First-principles data

According to DFT (PBEsol), a film with its surfaces parallel to the (010) planes of AuAsTe (~8 Å thick, indexed on the ordered crystal's axes, outermost As replaced by P) has a density of states within about 0.2 eV of the Fermi level of 0.361 states/eV per atom.
At the DFT (PBEsol) level, RbSrCl3 [Pnma] shows a lowest optical phonon at the zone centre (negative if imaginary) of 22.63 cm⁻¹.
According to r2SCAN meta-GGA, BaAg2Te2(010) surface [Pnma] (slab thickness = 9.2 Å) has a computed smallest direct gap of 1.550 eV.
According to EAM (force field), CoAgAl2(110) surface [Fm-3m] (slab thickness = 8.5 Å) has a surface energy of 1.05 J/m².
At the DFT (PBEsol) level, a germanium-for-aluminum substitution (site 1 of 2) in RhNiAl2 [P4/mmm] (substituted fraction x = 1/12) shows a density of states within about 0.4 eV of the Fermi level of 0.494 states/eV per atom.
According to MS-B86bl, Zr3Rh2PdAlIn2 [Amm2] has a computed band gap of 0.00 eV.
At the optB88-vdW level, a neutral zinc antisite on the niobium site in NbZn2Ga [P4/mmm] (relative to the pure elements, supercell of 32 atoms) (remark: doubtful: it includes the strain energy of another functional's geometry) shows a formation energy of 2.23 eV.
According to DFT (PBEsol), N substituting for O in La5Si3O [P63/mcm] (1 in 4) has a substitution energy of 3.02 eV.
At the optPBE-vdW level, a selenium-for-chlorine substitution in Rb2WF4Cl2 [C2/m] (substituted fraction x = 1/8) shows a density of states within about 0.4 eV of the Fermi level of 0.785 states/eV per atom.
At the HISS+SOC level, LaYCu2O4(11-20) surface [P-3m1] (slab thickness = 7.3 Å) shows a computed band gap of 3.94 eV.
At the DFT (PBEsol) level, MgSc2Co [P4/mmm] shows a formation energy of -0.23 eV per atom.
At the r2SCAN meta-GGA level, Li3Au8 [C2/m] shows a lattice constant a of 9.110 Å, a lattice constant b of 4.022 Å, a lattice constant c of 10.22 Å, a density of 14.65 g/cm³, a mean distance to the nearest neighbour of 2.822 Å and a β of the conventional cell of 104.8 °.
According to r2SCAN meta-GGA, a platinum-for-cadmium substitution in chalcopyrite CdSiP2 (substituted fraction x = 1/10) has a substitution energy of 0.42 eV.
According to WC, a neutral missing hydrogen atom (next to 1 S) in Cs2H2SSe [P1] (supercell size: 36 atoms) (remark: doubtful: differences from other cells or methods may come from unequal k-meshes, smearings or other settings) has a largest spin moment on one atom of 0.787 μB.
According to MACE-MPA-0+D3(BJ) (machine-learned potential), a neutral missing gadolinium atom (8-fold site) in Gd3BiO7 [Cmcm] (relative to the pure elements, supercell of 44 atoms) has a formation energy of 12.51 eV.
According to PBEsol+D3(BJ), a lutetium-for-barium substitution in BaCdP2O7 [P-1] (substituted fraction x = 1/4) has a computed widest gap near the Fermi level of 3.307 eV and a computed gap between filled and empty levels of 0.000 eV.